Calculated properties

Q: What does r²SCAN give for the (101) surface of B11 TiAg in P4/nmm (10.8 Å film)?
A: The mean nearest-neighbour distance is 2.809 Å, the film thickness measured between the outermost atomic centers is 10.19 Å and the minimum interatomic distance is 2.714 Å.

Task: estimate the GGA-PBEsol result for tetragonal Np2Ni2In(100) surface in P4/mbm, #127 (slab thickness = 10.5 Å) (remark: not the ground state).
Answer: mean nearest-neighbour distance 2.604 Å, film thickness measured between the outermost atomic centers 9.073 Å and minimum interatomic distance 2.472 Å

Task: estimate the r²SCAN result for a (001) slab of wilkmanite (Ni3Se4) (slab thickness = 15.8 Å).
Answer: mean nearest-neighbour distance 2.347 Å, film thickness measured between the outermost atomic centers 15.25 Å and minimum interatomic distance 2.248 Å

Q: What does GGA-PBEsol give for a thin (100)-oriented layer of TiGeO4 (~9 Å thick, indexed on the ordered crystal's axes, outermost Ti replaced by Hf)?
A: The mean nearest-neighbour distance is 1.870 Å, the height difference Δz between the highest and lowest atoms is 8.377 Å and the shortest interatomic distance between a substituted site and the remainder of the film is 1.912 Å.

Task: estimate the r²SCAN result for the (010) surface of Hf2ZrIrAu2Al3 in Amm2 (5.8 Å film).
Answer: mean nearest-neighbour distance 2.577 Å, film thickness measured between the outermost atomic centers 4.437 Å and minimum interatomic distance 2.513 Å

Task: estimate the HSE result for tetragonal Mg2ZnN2(110) surface in I4/mmm, #139 (slab thickness = 11.1 Å).
Answer: mean nearest-neighbour distance 1.955 Å, film thickness measured between the outermost atomic centers 9.316 Å and minimum interatomic distance 1.824 Å

Q: What does r²SCAN give for tetragonal ordered InAs0.5Sb0.5(110) surface in I-42d, #122 (slab thickness = 13.4 Å)?
A: The mean nearest-neighbour distance is 2.685 Å, the film thickness measured between the outermost atomic centers is 11.89 Å and the minimum interatomic distance is 2.610 Å.

Task: estimate the HSE result for tetragonal Rb2AsOF5(100) surface in I4mm, #107 (slab thickness = 5.9 Å).
Answer: mean nearest-neighbour distance 2.003 Å, film thickness measured between the outermost atomic centers 5.108 Å and minimum interatomic distance 1.654 Å

Task: estimate the GGA-PBEsol result for monoclinic Fe3Si4(001) surface in C2/m, #12 (slab thickness = 8.9 Å).
Answer: mean nearest-neighbour distance 2.270 Å, film thickness measured between the outermost atomic centers 7.379 Å and minimum interatomic distance 2.214 Å

Task: estimate the HSE result for tetragonal ordered Cd0.8Zn0.2Te(100) surface in I-4, #82 (slab thickness = 15.2 Å).
Answer: mean nearest-neighbour distance 2.712 Å, film thickness measured between the outermost atomic centers 14.80 Å and minimum interatomic distance 2.564 Å

Task: estimate the r²SCAN result for trigonal PtCu2(10-10) surface in P-3m1, #164 (slab thickness = 6.9 Å).
Answer: mean nearest-neighbour distance 2.510 Å, film thickness measured between the outermost atomic centers 6.161 Å and minimum interatomic distance 2.448 Å

Q: What does GGA-PBEsol give for a thin (110)-oriented layer of B4CO4 (~12 Å thick, indexed on the ordered crystal's axes, outermost O replaced by Se)?
A: The mean nearest-neighbour distance is 1.525 Å, the height difference Δz between the highest and lowest atoms is 12.70 Å and the shortest interatomic distance between a substituted site and the remainder of the film is 1.939 Å.